{"compound": "SiO2/Si(001)", "system": "Si atom (bonded to 1 H at 1.50 Å, 1 O at 1.73 Å and 3 Si at 2.35 to 2.53 Å; bonded to the added H; 0.6 Å into the Si from the interface) at a regular Si-Si bond with added H (charge -1; 0.3 Å into the amorphous SiO2 from the interface) in a stack", "method": "r²SCAN ΔSCF on HSE06 geometries", "remark": "atoms' shifts narrowly missed their lab check; one small model of the interface; the passivant doesn't stay bonded at the defect; the frozen core made Si's shifts 12% too large in test molecules", "Si 2p core-level shift relative to the same atom in the defect-free structure [eV]": -0.87}
{"compound": "SiO2/4H-SiC(11-20)", "system": "Si atom (bonded to 3 C at 1.86 to 1.97 Å; 1.8 Å from the defect's centre; 7.1 Å into the 4H-SiC from the interface) at a C vacancy (charge 0; 6.9 Å into the 4H-SiC from the interface) in a stack", "method": "HSE06 ΔSCF", "remark": "atoms' shifts narrowly missed their lab check; one small model of the interface; the frozen core made Si's shifts 12% too large in test molecules", "ΔEB(Si 2p) relative to the mean EB inside the 4H-SiC without the defect [eV]": -0.42}